Crystal & Space group & System & Method & Remark & ⁹¹Zr hyperfine interaction tensor eigenvalue closest to zero [MHz] & Zirconium-91 principal hyperfine coupling (intermediate in magnitude) [MHz] & ⁹¹Zr principal hyperfine coupling constant of largest magnitude [MHz] \\
\hline
bixbyite In₂O₃ & - & Zr_In-Oᵢ pair, charge 0, spin 1/2, on the In site with 6 O at a mean 2.19 Å, about C1 symmetry, nucleus: Zr with 7 O at 2.01 to 2.23 Å, part of the defect, 2.01 Å from the atom with the most spin & HSE & this charge is never the stable one; the isotropic part is numerically unsure by about 3 MHz; the isotropic part lacks core polarization & 11.8 & 12.2 & 13.7 \\
monoclinic HfO2 & P21/c & Zr on Hf's site next to interstitial O, charge -1, spin 1/2, about C1 symmetry, nucleus: Zr with 8 O at 2.06 to 2.38 Å, part of the defect, 2.35 Å from the atom with the most spin & HSE & this charge is never the stable one; the isotropic part is numerically unsure by about 3 MHz; the isotropic part lacks core polarization & 3.29 & 4.42 & 4.76 \\
ordered Hf₀.₅Zr₀.₅O₂ & Pc & La_Hf-Va_O pair, polar orthorhombic phase, Hf and Zr in alternate (001) planes, charge 0, spin 1/2, on the O site with 2 Hf and 1 Zr at a mean 2.11 Å, about C1 symmetry, nucleus: Zr with 6 O at 2.04 to 2.23 Å, with the most spin & HSE & the isotropic part is numerically unsure by about 3 MHz; the isotropic part lacks core polarization & -80.2 & -85.1 & -127 \\
monoclinic ZrO₂ & - & Sr_Zr-Ta_Zr pair, charge -2, spin 1/2, about C1 symmetry, nucleus: Zr with 7 O at 1.99 to 2.32 Å, 3.92 Å from the atom with the most spin & HSE & hardly checked against measurements for such a metal; the isotropic part is numerically unsure by about 3 MHz; the isotropic part lacks core polarization & 4.83 & 6.41 & 9.09 \\